BiTeSe (C2/m) by MS-B86bl → mean atomic volume 32.4 Å3/atom
TiIrRhSn (I-4m2, No. 119) by r2SCAN+rVV10 → mean atomic volume 15.5 Å3/atom
SrNiBr6 (R-3m, No. 166) by GGA-PBEsol (remark: without LO-TO splitting) → highest optical phonon frequency at Γ 260 cm^-1
ZrTa5 (Cmmm, No. 65) by GGA-PBEsol → electrical resistivity at 300 K 37.2 uOhm cm
ordered Mg0.75Zn0.25O (C2/m, No. 12), at 4.5 GPa by r²SCAN → unit cell dimension a 9.803 Å, lattice parameter b 2.959 Å, cell length c 5.121 Å, mass density 4.593 g/cm³, average nearest-neighbour interatomic distance 2.082 Å, smallest first-neighbour distance of magnesium 2.073 Å
Heusler YPd2In by r²SCAN → unit cell dimension a 6.751 Å, mass density 8.993 g/cm³, average nearest-neighbour interatomic distance 2.923 Å
In5AlN6 (P3m1) by GGA-PBEsol (remark: without LO-TO splitting) → highest optical phonon frequency at Γ 730 cm^-1
InBSb2 (R3m) by r²SCAN → mass density 6.119 g/cm³, average nearest-neighbour interatomic distance 2.539 Å, unit cell dimension a 3.695 Å, cell length c 50.82 Å, average nearest-neighbor distance at the 4-coordinate B site 2.268 Å
CoNiAg (I4mm) by TPSS (remark: doubtful: it includes the strain energy of another functional's geometry) → ΔHf 0.25 eV per atom
AlP2 (P6/mmm, No. 191) by SOGGA (remark: doubtful: it relaxed to a cell whose proportions differ from the given one's by over 8%) → calculated VBM–CBM gap 0.00 eV
InGaOSe2 (Cc, No. 9) by HSE → calculated VBM–CBM gap 2.38 eV
ordered In0.75Al0.25N (Pm, No. 6) by CHGNet 0.3.0 (machine-learned potential) → frequency of the lowest Γ-point optical mode (negative values denote imaginary frequencies) 68.15 cm^-1
CaN2Cl2 (C2/m), +0.8% biaxial strain in the (001) plane by r2SCAN+D3(BJ) → energy difference ΔE with respect to the unstrained lattice 0.425 meV per atom, mean in-plane stress (negative in compression) 0.295 GPa
Sc2AlN3 (I4/mmm) by r²SCAN → mean atomic volume 10.5 Å3/atom
TaNbVN3 (P3, No. 143) by GGA-PBEsol → B0 302 GPa
Hf2N2O (I4/mmm, No. 139) by GGA-PBEsol → ΔHf -2.32 eV per atom
Zr2FeIn (P4/mmm, No. 123) by optB86b-vdW (remark: doubtful) → ⟨vF⟩ 2.838 10⁵ m/s
PtNO2F6 (Cmmm) by rVV10 (remark: without LO-TO splitting) → highest optical phonon frequency at Γ 2312 cm^-1
ordered In0.6Al0.4P (Imm2, No. 44) by GFN1-xTB (tight binding) (remark: without LO-TO splitting) → highest optical phonon frequency at Γ 400 cm^-1
CsKTl2O2 (Cm, No. 8) by N12 → calculated Eg^dir 1.647 eV
GaSbAs2 (R-3m) by HSE → DOS near EF (about ±0.2 eV) 0.318 states/eV per atom, ⟨vF⟩ 12.54 10⁵ m/s, GH 46.57 GPa, E_VRH 116.6 GPa, c11 137.2 GPa, c12 43.65 GPa
V6IrGa (Pm-3, No. 200) by SCAN → DOS near EF (about ±0.2 eV) 0.845 states/eV per atom
YSbO3 (R3m) by GGA-PBEsol (remark: without LO-TO splitting) → highest optical phonon frequency at Γ 663 cm^-1
LiZnAs (P4/nmm, No. 129) by r²SCAN → mean atomic volume 17.4 Å3/atom